Calculated properties

At the SevenNet-l3i5 (machine-learned potential) level, Pt$_{12}$CoNi$_{2}$ (I4/m) shows a volume of 15 Å³ per atom.